B4Fe3LaO12 [R32, rhombohedral], (01-12) facet, terminated by half a plane of O, with FeB, half a plane of O and O beneath, from the bulk band edges; r²SCAN+U; E_vac − E_VBM: 6.6 eV